Simulation summary

Compound & Symmetry & Theory & Bulk modulus [GPa] \\
\hline
AgCoP & F4̄3m, No. 216 & PBEsol & 151 \\
Sr₂CaF₆ & Immm, No. 71 & PBEsol & 77 \\
LuWO₄ & Cmmm, No. 65 & r2SCAN & 207 \\
Mg₂Y₂LuIn & P3̄m1, No. 164 & PBEsol & 53 \\
Ba₂Au₃Si & Pmm2, No. 25 & PET-OMAD-S (machine-learned potential) & 53 \\
Rb3Sc3Te4Se2 & C2/m & PBEsol & 35 \\
RbKSc₂S₄ & P6̄m2, No. 187 & PBEsol & 52 \\
Co2RuSi2 & I4/mmm & PET-OMat-S (machine-learned potential) & 197 \\
CdHe₂SnF₆ & Fm3̄m, No. 225 & HSE06 & 70 \\
CdHgZn2Se4 & P-42m & PBEsol & 58 \\
Ga₂AlN₂P & Imm2, No. 44 & PBEsol & 139 \\
SrTiPt₂Ga & I4̄m2, No. 119 & PET-MAD-S 1.6 (machine-learned potential) & 101 \\
NaIrS₂ & R3m, No. 160 & PBEsol & 77 \\
SrC2-II & C2/c & PBEsol & 48 \\
SrAsH & P2₁/m, No. 11 & PBEsol+SOC & 37 \\
NbWAl & Fmm2, No. 42 & MACE-MPA-0 (machine-learned potential) & 180 \\
In₂BiP & P4̄m2, No. 115 & PET-OMAD-S (machine-learned potential) & 46 \\
SrYAu₂Cu₂ & P3̄m1, No. 164 & PBEsol & 70 \\
BaMgGa₃ & I4̄m2, No. 119 & HSE06 & 45 \\
Nb₂AuC & P6₃/mmc, No. 194 & PET-OMAD-S (machine-learned potential) & 189 \\
HfW3B4 & Pmm2 & PBEsol & 309 \\
HgZn3S3Se & R3m & PET-OMat-S+D3(BJ) (machine-learned potential) & 67 \\
LaLu2Zn & P4mm & PET-OMat-S (machine-learned potential) & 44 \\
RbAuS₂ & P4/mbm, No. 127 & PBEsol & 26 \\
Ba₄ZrSnO₈ & Cmmm, No. 65 & PET-OMat-S (machine-learned potential) & 100 \\
CsKAl₂Pb₂ & P4mm, No. 99 & r2SCAN & 15 \\
Ag₂HgSiS₄ & I4̄2m, No. 121 & PBEsol & 68 \\
TiSiTa₂C₄ & P2/m, No. 10 & PET-MAD-S 1.6 (machine-learned potential) & 260 \\
BaCaOSe & P6₃mc, No. 186 & HSE06 & 46 \\
Li2GaScO4 & I-4 & MACE-MPA-0 (machine-learned potential) & 84 \\
MgSi₄ & I4/m, No. 87 & MACE-MPA-0 (machine-learned potential) & 71 \\
La₃YAs₄ & Cmmm, No. 65 & PBEsol & 73 \\